With DFT-LDA, we obtain for AuLi2 (space group I41/amd) (remark: doubtful: it includes the strain energy of another functional's geometry) a ΔE (vs. Immm phase) of 37.12 meV/atom.